Calculated properties

Compound  Space group  Theory  ΔE_f [eV/atom]
MgCu₄P₂  P4₂/mnm, no. 136  PBEsol  -0.26
Al₂NP  P-4m2, no. 115  r2SCAN  -0.92